compound  theory  R(P-F_LG) in the reactant, LG = leaving group [Å]  Wiberg-Mayer bond order to the leaving group (total)  relaxed force constant of the bond that breaks [N/m]  Bader charge of the leaving ligand in the reactant [e]  electronic dissociation energy to unrelaxed fragments [kJ/mol]
the gas-phase reaction PMe2F → PMe2 + F  PBE0-D3(BJ)  1.620  0.68  428  -0.82  491